crystal, symmetry, case, functional, remark, result
Pd2Al, Pnma, "(001) facet, 11.7-Å-thick slab", HSE03, -, work function φ 4.4 eV
Nb5MoPt2, P-4m2, -, SevenNet-0 (machine-learned potential), -, B_0 209 GPa
HfPt8, I4/mmm, -, hybrid DFT (HSE06), -, DOS within ~0.2 eV of E_F 0.716 states/eV per atom
Pb5SSe2Te2, C2/m, -, DFT (PBEsol), doubtful: it relaxed to a cell whose proportions differ from the given one's by over 8%, B_0 51 GPa
InSbSe3, -, sheet, HISS, doubtful, ionization potential (IP) 6.0 eV
VPd4Cu3, Pmma, "Mo substituting for V, 1 in 4", DFT (PBEsol), doubtful, M_tot per cell 0.384 μ_B
Ba4Rh2AuZn, P-6m2, "(11-20) facet, 6.8-Å-thick slab", r2SCAN+rVV10, doubtful, DOS within ~0.2 eV of E_F 0.640 states/eV per atom
Ba4Zn3, R-3m, "neutral Zn vacancy (8-fold site), 28-atom cell", DFT (r2SCAN), -, DOS within ~0.4 eV of E_F 1.076 states/eV per atom
La3In2Ga2, C2/m, "(010) facet, 6.2-Å-thick slab", optB88-vdW, -, work function φ 3.4 eV
Ca3AsP2, P-62m, "Si_{As}, 1/6 substitution", B3PW91, doubtful, computed maximum bandgap in the neighbourhood of the Fermi energy 0.477 eV; computed energy of the lowest unoccupied state relative to the highest occupied state 0.477 eV; M_tot per cell 1 μ_B
CeNiZn, P-62m, "neutral Ni_{Ce}, calculated in a cell of 27 atoms", HSE03, -, DOS within ~0.4 eV of E_F 1.008 states/eV per atom
GeSi6C, R3m, "(11-20) facet, 7.4-Å-thick slab", DFT (r2SCAN), -, γ_surf 1.4 J/m²